First-principles data

Calculations on the (110) surface of Ca2BiAs [P4/mmm] (12.5 Å film) with r2SCAN+SOC yield a specific surface energy of 0.5 J/m2.

With BEEF-vdW, we obtain for the (010) surface of Ba3In2Ge2 [Immm] (10.1 Å film) (remark: doubtful: it includes the strain energy of another functional's geometry) a specific surface energy of 0.6 J/m2.

Calculations on the (110) surface of Co2NiCu2 [I4mm] (5.2 Å film) with HISS (remark: doubtful: it includes the strain energy of another functional's geometry) yield a specific surface energy of 1.2 J/m2.

Calculations on the (010) surface of Au₃Sb₂ [Pbam, #55] (4.2 Å thin film) with HISS+SOC (remark: doubtful: it includes the strain energy of another functional's geometry) yield a specific surface energy of 0.4 J/m2.

Calculations on the (112̄0) surface of BaSr₂Mg₂In₂ [R3̄m, #166] (7.8 Å thin film) with hybrid DFT (HSE06) (remark: doubtful: it includes the strain energy of another functional's geometry) yield a specific surface energy of 0.6 J/m2.

Calculations on the (001) surface of TiAu₂Zn₂ [Cmcm, #63] (8.6 Å thin film) with PET-OMAD-S (machine-learned potential) yield a specific surface energy of 1.4 J/m2.

Calculations on the (100) surface of LaZrCu [Cmcm] (10.1 Å film) with vdW-DF (remark: doubtful: it includes the strain energy of another functional's geometry) yield a specific surface energy of 1.1 J/m2.

With HSE12, we obtain for the (112̄0) surface of KCd₂Zn₂As₃ [R3̄m, #166] (6.3 Å thin film) (remark: doubtful: it includes the strain energy of another functional's geometry) a specific surface energy of 0.5 J/m2.

With DFT (r2SCAN), we obtain for the (010) surface of HfPd₆Zn₅ [Cmmm, #65] (18.1 Å thin film) a specific surface energy of 1.5 J/m2.

With HISS, we obtain for the (010) surface of TiCu₃O₄ [Cm, #8] (5.9 Å thin film) (remark: doubtful: it includes the strain energy of another functional's geometry) a specific surface energy of 0.4 J/m2.

With r2SCAN+rVV10, we obtain for the (010) surface of Pb₃S₂Se [C2/c, #15] (19.0 Å thin film) (remark: doubtful: it includes the strain energy of another functional's geometry) a specific surface energy of 0.6 J/m2.

With DFT (r2SCAN), we obtain for the (112̄0) surface of Ba₄PdCuZn₂ [P6̄m2, #187] (4.5 Å thin film) a specific surface energy of 0.5 J/m2.

With PET-OMAD-S (machine-learned potential), we obtain for the (100) surface of Sc₄STe₅ [C2/m, #12] (8.4 Å thin film) a specific surface energy of 0.3 J/m2.

With DFT (r2SCAN), we obtain for the (110) surface of MoRh₃Al₂ [P4/mmm, #123] (8.1 Å thin film) a specific surface energy of 2.4 J/m2.

Calculations on the (101) surface of V₅Cr₄Zn [P4/mmm, #123] (5.7 Å thin film) with HSE12s (remark: doubtful: it includes the strain energy of another functional's geometry) yield a specific surface energy of 3.1 J/m2.

Calculations on the (010) surface of HfW₃C₄ [C2/m, #12] (4.7 Å thin film) with DFT (PBEsol) yield a specific surface energy of 3.1 J/m2.

With hybrid DFT (HSE06), we obtain for the (100) surface of AgCu₂Al [Pmmn, #59] (8.6 Å thin film) (remark: doubtful: it includes the strain energy of another functional's geometry) a specific surface energy of 1.2 J/m2.

Calculations on the (010) surface of Sc3SiTe2 [C2/m] (12.0 Å film) with DFT (PBEsol) yield a specific surface energy of 1.5 J/m2.

Calculations on the (111) surface of Ti₆In₂O [Fm3̄m, #225] (14.3 Å thin film) with r2SCAN+rVV10 yield a specific surface energy of 2.3 J/m2.

With PET-OMat-S (machine-learned potential), we obtain for the (100) surface of In₂Ga₂S₅Se [C2, #5] (13.9 Å thin film) (remark: doubtful: the cells may differ in a second way, such as a distortion that only some of them made, so their differences needn't come from the stated change) a specific surface energy of 0.0 J/m2.

Calculations on the (010) surface of AuCu4 [Immm] (3.5 Å film) with BEEF-vdW (remark: doubtful: it includes the strain energy of another functional's geometry) yield a specific surface energy of 1.3 J/m2. Measurements on Cu0.8Au0.2 (alloy) find a mean surface energy of 1.16 J/m² (1123 K).

With PET-OMat-S (machine-learned potential), we obtain for the (101) surface of Y₂NiAl₄Si₂ [I4/mmm, #139] (8.0 Å thin film) a specific surface energy of 1.3 J/m2.

With PET-OMAD-S (machine-learned potential), we obtain for the (100) surface of Sc₂Zn₂Al [P4/mbm, #127] (6.7 Å thin film) a specific surface energy of 1.4 J/m2.

Calculations on the (010) surface of Cu2TeSe3 [Cc] (17.1 Å film) with DFT (PBEsol) yield a specific surface energy of 0.2 J/m2.

With DFT (LDA), we obtain for the (101̄0) surface of NiAs-type nickel polonide (3.6 Å thin film) a specific surface energy of 0.8 J/m2.

With hybrid DFT (HSE06), we obtain for the (100) surface of TiTa₈ [I4/mmm, #139] (9.8 Å thin film) (remark: doubtful: it includes the strain energy of another functional's geometry) a specific surface energy of 2.6 J/m2.

With SevenNet-l3i5 (machine-learned potential), we obtain for the (11-20) surface of CoCu6Al [R-3m] (4.0 Å film) a specific surface energy of 1.5 J/m2.

Calculations on the (001) surface of HfAg [P4/nmm, #129] (19.6 Å thin film) with DFT (LDA) (remark: doubtful: it includes the strain energy of another functional's geometry) yield a specific surface energy of 2.9 J/m2.

With hybrid DFT (HSE06), we obtain for the (0001) surface of GdCd3 [P63/mmc] (4.9 Å film) (remark: doubtful: it includes the strain energy of another functional's geometry) a specific surface energy of 0.8 J/m2.

With HSE12, we obtain for the (101) surface of Zr4CoPd [P4/mcc] (8.2 Å film) (remark: doubtful: it includes the strain energy of another functional's geometry) a specific surface energy of 1.8 J/m2.

Calculations on the (101) surface of ThP2S6 [P42/m] (11.3 Å film) with PET-OMat-S+D3(BJ) (machine-learned potential) yield a specific surface energy of 0.4 J/m2.

Calculations on the (100) surface of LaAu2GaSn [P4/nmm] (6.8 Å film) with DFT (r2SCAN) yield a specific surface energy of 1.0 J/m2.